DFT results

NiRh2Ru7 (P3m1) (-4.5% biaxial strain in the (0001) plane, other dimensions held) was studied in MACE-MPA-0 (machine-learned potential), where its energy relative to the unstrained cell equals 156.8 meV/atom and its mean in-plane stress, positive in tension equals -45.14 GPa.
rutile vanadium(IV) oxide (+0.75% uniaxial strain along [110]) was studied in MACE-MPA-0 (machine-learned potential), where its energy relative to the unstrained cell equals 0.489 meV/atom and its uniaxial stress, positive in tension equals 2.038 GPa.
Ni5Ir (P-62m) (+1.5% biaxial strain in the (0001) plane) was studied in LDA, where its energy relative to the unstrained cell equals 7.172 meV/atom and its mean in-plane stress, positive in tension equals 6.644 GPa.
Ti2N2S (Cmc2_1) (+2% uniaxial strain along [001]) was studied in r2SCAN, where its energy relative to the unstrained cell equals 1.971 meV/atom and its uniaxial stress, positive in tension equals 1.803 GPa.
Within PBEsol, HgAsP (C2) (-2.4% uniaxial strain along [010]) (remark: doubtful) is found to have an energy relative to the unstrained cell of 4.327 meV/atom.
alpha-dimagnesium tricarbide (+2% biaxial strain in the (001) plane, other dimensions held) was studied in PET-OMat-S (machine-learned potential), where its energy relative to the unstrained cell equals 7.374 meV/atom and its mean in-plane stress, positive in tension equals 4.472 GPa.
SnO2 (I4/m) (+2.25% shear strain between [100] and [001]) was studied in PBEsol, where its energy relative to the unstrained cell equals 1.383 meV/atom and its shear stress equals 1.286 GPa.
Within PET-MAD-S 1.6 (machine-learned potential), GaNi3 (I4/mmm) (-1.5% uniaxial strain along [110]) is found to have an energy relative to the unstrained cell of 1.565 meV/atom and a uniaxial stress, positive in tension of -2.948 GPa.
Within LDA, In2Co2Ir2ZrHf (P-4m2) (-2.4% biaxial strain in the (001) plane) (remark: doubtful) is found to have an energy relative to the unstrained cell of -1.312 meV/atom and a mean in-plane stress, positive in tension of 2.991 GPa.
A freestanding sheet of ReOsO6 (+1.6% biaxial strain in its plane) was studied in r2SCAN (remark: doubtful: two programs disagree under PBEsol), where its energy relative to the unstrained cell equals 9.257 meV/atom.
Ta6Al7 (R-3m) (-3% uniaxial strain along [11-20], other dimensions held) was studied in EAM (force field), where its energy relative to the unstrained cell equals 8.807 meV/atom and its uniaxial stress, positive in tension equals -5.480 GPa.
Within r2SCAN+D3(BJ), MoS2 (moly disulfide) (P-6m2) (+3% biaxial strain in the (0001) plane) is found to have an energy relative to the unstrained cell of 26.95 meV/atom and a mean in-plane stress, positive in tension of 7.647 GPa.
Ga4P2AsSb (P3m1) (+3% biaxial strain in the (0001) plane) was studied in GFN1-xTB (tight binding), where its energy relative to the unstrained cell equals 16.82 meV/atom and its mean in-plane stress, positive in tension equals 3.481 GPa.
Within PET-MAD-S 1.6 (machine-learned potential), Al2Zn2Ti2Hf (C2/m) (+0.75% biaxial strain in the (001) plane) is found to have an energy relative to the unstrained cell of 1.106 meV/atom and a mean in-plane stress, positive in tension of 1.466 GPa.
MgScAlTe4 (I-4) (+1% uniaxial strain along [110], other dimensions held) was studied in r2SCAN, where its energy relative to the unstrained cell equals 0.476 meV/atom and its uniaxial stress, positive in tension equals 0.466 GPa.
Within PET-OMat-S (machine-learned potential), Pd6TiSc (P4/mmm) (+2% biaxial strain in the (001) plane, other dimensions held) is found to have an energy relative to the unstrained cell of 12.67 meV/atom and a mean in-plane stress, positive in tension of 6.189 GPa.
Within MACE-MPA-0 (machine-learned potential), Cu3Zr5 (P4/mmm) (+1.5% biaxial strain in the (001) plane) is found to have an energy relative to the unstrained cell of 2.613 meV/atom and a mean in-plane stress, positive in tension of 1.531 GPa.
MoZr2Ge2 (P4/mbm) (+2% biaxial strain in the (100) plane) was studied in r2SCAN, where its energy relative to the unstrained cell equals 8.846 meV/atom and its mean in-plane stress, positive in tension equals 4.241 GPa.
TlKCl4 (I4_1/a) (+4.5% biaxial strain in the (100) plane) was studied in r2SCAN, where its energy relative to the unstrained cell equals 6.005 meV/atom and its mean in-plane stress, positive in tension equals 0.732 GPa.
PbBeNa2P2 (P3m1) (-2% biaxial strain in the (0001) plane) was studied in r2SCAN+D3(BJ), where its energy relative to the unstrained cell equals 8.021 meV/atom and its mean in-plane stress, positive in tension equals -3.105 GPa.
Within GFN1-xTB (tight binding), CoRu7 (Fm-3m) (-0.8% biaxial strain in the (001) plane) is found to have an energy relative to the unstrained cell of 1.824 meV/atom and a mean in-plane stress, positive in tension of -3.287 GPa.
Ni4SrBa3O8 (Imm2) (-0.5% uniaxial strain along [001]) was studied in PBEsol, where its energy relative to the unstrained cell equals 0.188 meV/atom and its uniaxial stress, positive in tension equals -0.674 GPa.
Sc2Mn4SiGeC2 (Amm2) (+4.5% shear strain between [100] and [001]) was studied in CHGNet 0.3.0 (machine-learned potential) (remark: doubtful: it relaxed to a cell whose proportions differ from the given one's by over 8%), where its energy relative to the unstrained cell equals 2.834 meV/atom and its shear stress equals 1.659 GPa.
Within rev-vdW-DF2, Bi3SbSe2Te4 (Pm) (+1% biaxial strain in the (010) plane) is found to have an energy relative to the unstrained cell of 1.225 meV/atom and a mean in-plane stress, positive in tension of 0.602 GPa.
Within PET-OMAD-S (machine-learned potential), In5BAs6 (Pm) (+2% biaxial strain in the (001) plane) is found to have an energy relative to the unstrained cell of 6.857 meV/atom and a mean in-plane stress, positive in tension of 2.138 GPa.
La2CuSn6 (Amm2) (+3% biaxial strain in the (001) plane, other dimensions held) was studied in PET-OMAD-S (machine-learned potential), where its energy relative to the unstrained cell equals 18.49 meV/atom and its mean in-plane stress, positive in tension equals 3.520 GPa.
Within MACE-MPA-0+D3(BJ) (machine-learned potential), SiSe2 (silicon(IV) selenide) (P-3m1) (+2.25% biaxial strain in the (0001) plane, other dimensions held) is found to have an energy relative to the unstrained cell of 12.45 meV/atom and a mean in-plane stress, positive in tension of 4.053 GPa.
ZnCu2GeTe4 (I-42m) (+2.25% shear strain between [001] and [100]) was studied in PBEsol, where its energy relative to the unstrained cell equals 1.456 meV/atom and its shear stress equals 0.763 GPa.
Within rev-vdW-DF2, InGeTe3 (P-31m) (+1% biaxial strain in the (0001) plane, other dimensions held) is found to have an energy relative to the unstrained cell of 1.662 meV/atom and a mean in-plane stress, positive in tension of 0.871 GPa.
KNaTl2Cl8 (I-4) (-3% uniaxial strain along [100], other dimensions held) was studied in MACE-MPA-0 (machine-learned potential), where its energy relative to the unstrained cell equals 1.929 meV/atom and its uniaxial stress, positive in tension equals -0.688 GPa.
Within LDA, Cu2BaO2 (I4_1/amd) (-3% biaxial strain in the (110) plane) is found to have an energy relative to the unstrained cell of 11.60 meV/atom and a mean in-plane stress, positive in tension of -4.062 GPa.
C12H16CdN2S8 (C2/m) (-1.6% biaxial strain in the (010) plane) was studied in r2SCAN+rVV10, where its energy relative to the unstrained cell equals 0.707 meV/atom and its mean in-plane stress, positive in tension equals -0.493 GPa.